DFT results

Formula, Space group, Case, Functional, Remark, Result
U3Fe2PtGa3, P3, "Au substituting for Fe (next to 6 Ga and 3 U), 1 in 6", DFT-r2SCAN, doubtful, DOS within ~0.4 eV of E_F 1.076 states/eV per atom; spin polarization near the Fermi level 50.63 %; total spin moment m_s of the cell 14 μ_B; maximum local spin moment 2.165 μ_B
AlZnPt₂Co₂Hf₂, "P4̄m2, tetragonal", "neutral Hf-on-Pt antisite defect, periodic cell with 32 atoms", DFT-PBEsol, -, DOS within ~0.4 eV of E_F 0.674 states/eV per atom; spin polarization near the Fermi level -4.44 %; total spin moment m_s of the cell 4.444 μ_B; maximum local spin moment 0.821 μ_B
ZnCu₈La₃, "P3m1, trigonal", -, HISS, -, DOS within ~0.4 eV of E_F 0.448 states/eV per atom
BiInSc₄N₂, "P6̄m2, hexagonal", "neutral In vacancy, periodic cell with 32 atoms", DFT-r2SCAN, -, DOS within ~0.4 eV of E_F 0.507 states/eV per atom
Ag₂La₂O₅, "C2/m, monoclinic", -, DFT-r2SCAN, -, DOS within ~0.4 eV of E_F 0.214 states/eV per atom
InNi₂Pu₂, "P4/mbm, tetragonal", "neutral Pu-on-In antisite defect, periodic cell with 30 atoms", DFT (LDA), not the ground state, DOS within ~0.4 eV of E_F 2.873 states/eV per atom; spin polarization near the Fermi level 78.14 %; total spin moment m_s of the cell 67.29 μ_B; maximum local spin moment 4.893 μ_B
Nb₂V₂C₃Si, "P3m1, trigonal", "Ti-on-vanadium substitution (site 3 of 4), Ti doping level: 25%", DFT-PBEsol, -, DOS within ~0.4 eV of E_F 0.478 states/eV per atom
Ru7Ir3, P-6m2, -, rVV10, -, DOS within ~0.4 eV of E_F 0.894 states/eV per atom
spinel VMg₂O₄, -, "Sc-on-vanadium substitution, site fraction 1/4", PBEsol+SOC, -, DOS within ~0.4 eV of E_F 0.281 states/eV per atom; total spin moment m_s of the cell 1.998 μ_B; maximum local spin moment 0.814 μ_B; highest atom-resolved orbital moment m_L in absolute value 0.021 μ_B
AgCu4Sn, F-43m, "Cd substituting for Sn, 1 in 4", SOGGA, -, DOS within ~0.4 eV of E_F 0.363 states/eV per atom
SnZr₄C₂As, "P6̄m2, hexagonal", "P-on-As substitution, site fraction 1/4", DFT-r2SCAN, -, DOS within ~0.4 eV of E_F 0.330 states/eV per atom
SnGaZn₂Pd₄, "P4/mmm, tetragonal", "neutral Pd-on-Zn antisite defect (14-fold site), periodic cell with 32 atoms", optPBE-vdW, "doubtful: the average over energy may be far from the value at the Fermi level itself, and can even change the other way", DOS within ~0.4 eV of E_F 0.396 states/eV per atom
Al₆AgNiRu₂, "C2, monoclinic", "Si-on-Al substitution (site 4 of 6), site fraction 1/18", DFT-HSE06, -, DOS within ~0.4 eV of E_F 0.155 states/eV per atom
Mg4NiZn, Fmmm, "Au substituting for Mg (site 2 of 2), 1 in 16", optB88-vdW, -, DOS within ~0.4 eV of E_F 0.414 states/eV per atom
Al₂PAs, "R3̄m, rhombohedral", "neutral As-on-P antisite defect, periodic cell with 32 atoms", DFT-PBEsol, -, DOS within ~0.4 eV of E_F 0.332 states/eV per atom
CuNi₂TeS₅, "Cm, monoclinic", -, HSE06+D3(BJ), -, DOS within ~0.4 eV of E_F 0.365 states/eV per atom
Chevrel phase Mo₆CaSe₈, -, "Te-on-Se substitution (next to 1 Ca and 3 Mo), site fraction 1/16", DFT-PBEsol, -, DOS within ~0.4 eV of E_F 0.425 states/eV per atom
Cu₇SrO₁₂, "Im3̄, cubic", "N-on-O substitution, site fraction 1/24", DFT-HSE06, "doubtful: the cells may differ in a second way, such as a distortion that only some of them made, so their differences needn't come from the stated change", DOS within ~0.4 eV of E_F 0.133 states/eV per atom
IrRu₃, "P6₃/mmc, hexagonal", "Fe-on-Ru substitution, site fraction 1/18", DFT-HSE06, -, DOS within ~0.4 eV of E_F 0.634 states/eV per atom; spin polarization near the Fermi level 1.51 %; total spin moment m_s of the cell 3.153 μ_B; maximum local spin moment 3.553 μ_B
CuAsSe, "Pnma, orthorhombic", "neutral Se vacancy, periodic cell with 24 atoms", DFT-PBEsol, -, DOS within ~0.4 eV of E_F 0.192 states/eV per atom
Hf4Co7Ge6, Im-3m, -, DFT-r2SCAN, -, DOS within ~0.4 eV of E_F 0.486 states/eV per atom
SrCuGaN, P4/nmm, -, rVV10, -, DOS within ~0.4 eV of E_F 0.295 states/eV per atom
VW₃S₅Se₃, "P3m1, trigonal", "neutral S vacancy (site 5 of 5), periodic cell with 36 atoms", rVV10, -, DOS within ~0.4 eV of E_F 0.195 states/eV per atom; spin polarization near the Fermi level -22.68 %; total spin moment m_s of the cell 2.582 μ_B; maximum local spin moment 0.786 μ_B
Ba3Ta4O12, Im-3m, "Sb substituting for Ta, 1 in 8", DFT-HSE06, -, DOS within ~0.4 eV of E_F 0.079 states/eV per atom
Ca2AlO4, I4/mmm, "Cd substituting for Al, 1 in 5", HSE12, doubtful: the cell isn't fully relaxed, DOS within ~0.4 eV of E_F 0.282 states/eV per atom
W₄Ta₂ZrHfC₈, "P1̄, triclinic", -, DFT-PBEsol, -, DOS within ~0.4 eV of E_F 0.257 states/eV per atom; HfTaW₂C₄–ZrTaW₂C₄ mixing energy (C2/m endmembers as reference) 0.270 meV per atom
Ga₃PdMg₂, "P6₃/mmc, hexagonal", "Cd-on-Ga substitution, site fraction 1/18", DFT-HSE06, -, DOS within ~0.4 eV of E_F 0.237 states/eV per atom
CaHf3N4, P63/mmc, -, DFT-HSE06, -, DOS within ~0.4 eV of E_F 0.196 states/eV per atom
hexagonal pentavanadium trisilicide, -, "Cr-on-vanadium substitution (8-fold site), site fraction 1/20", SG4, -, DOS within ~0.4 eV of E_F 0.950 states/eV per atom
AlV₃Nb₂, "R3̄m, rhombohedral", "neutral Nb-on-Al antisite defect, periodic cell with 24 atoms", r2SCAN+rVV10, -, DOS within ~0.4 eV of E_F 0.994 states/eV per atom
PtNi3Al4, I4/mmm, "Sn substituting for Al, 1 in 16", DFT-PBEsol, -, DOS within ~0.4 eV of E_F 0.424 states/eV per atom
IrMgSrGe₂, "I4̄m2, tetragonal", -, optB88-vdW, -, DOS within ~0.4 eV of E_F 0.561 states/eV per atom